Calculated properties

Within MACE-MPA-0 (machine-learned potential), AgAlSnTe$_4$ (space group I$\bar{4}$) is found to have an elastic constant C44 of 18.56 GPa, a Poisson's ratio (Hill average) of 0.282, a longitudinal speed of sound in a polycrystal of 2.833 km/s, a transverse speed of sound in a polycrystal of 1.561 km/s and an elastic Debye temperature of 158.7 K.

Within GFN1-xTB (tight binding), Sn2GeSi (space group R3m) is found to have an elastic constant C44 of 18.28 GPa, a Poisson's ratio (Hill average) of 0.358, a Vickers hardness (empirical estimate) of 3.097 GPa, a longitudinal speed of sound in a polycrystal of 4.295 km/s, a transverse speed of sound in a polycrystal of 2.019 km/s and an elastic Debye temperature of 223.1 K.

BaSr$_2$S$_3$ (space group P$\bar{3}$m1) was studied in PET-OMAD-S (machine-learned potential), where its elastic constant C44 equals 38.46 GPa, its Poisson's ratio (Hill average) equals 0.245, its longitudinal speed of sound in a polycrystal equals 4.645 km/s, its transverse speed of sound in a polycrystal equals 2.700 km/s and its elastic Debye temperature equals 292.7 K.

Within PET-OMat-S (machine-learned potential), Ti4CN3 (space group I4/mmm) is found to have an elastic constant C44 of 165.8 GPa, a Poisson's ratio (Hill average) of 0.225, a longitudinal speed of sound in a polycrystal of 9.760 km/s, a transverse speed of sound in a polycrystal of 5.813 km/s and an elastic Debye temperature of 896.4 K.

Within LDA, In$_3$As$_2$P (space group I$\bar{4}$m2) is found to have an elastic constant C44 of 39.45 GPa, a Poisson's ratio (Hill average) of 0.297, a Vickers hardness (empirical estimate) of 4.481 GPa, a longitudinal speed of sound in a polycrystal of 4.325 km/s, a transverse speed of sound in a polycrystal of 2.322 km/s and an elastic Debye temperature of 259.2 K.

Ni$_7$PdSi$_4$ (space group I$\bar{4}$2m) was studied in PET-OMat-S (machine-learned potential), where its elastic constant C44 equals 60.13 GPa, its Poisson's ratio (Hill average) equals 0.374, its longitudinal speed of sound in a polycrystal equals 5.685 km/s, its transverse speed of sound in a polycrystal equals 2.547 km/s and its elastic Debye temperature equals 365.1 K.

In$_4$AlSb$_5$ (space group I$\bar{4}$m2) was studied in PBEsol, where its elastic constant C44 equals 27.67 GPa, its Poisson's ratio (Hill average) equals 0.290, its Vickers hardness (empirical estimate) equals 3.250 GPa, its longitudinal speed of sound in a polycrystal equals 3.666 km/s, its transverse speed of sound in a polycrystal equals 1.993 km/s and its elastic Debye temperature equals 205.2 K.

TiTaGaC (space group P$\bar{3}$m1) was studied in MACE-MPA-0 (machine-learned potential), where its elastic constant C44 equals 118.8 GPa, its Poisson's ratio (Hill average) equals 0.241, its longitudinal speed of sound in a polycrystal equals 5.834 km/s, its transverse speed of sound in a polycrystal equals 3.407 km/s and its elastic Debye temperature equals 465.4 K.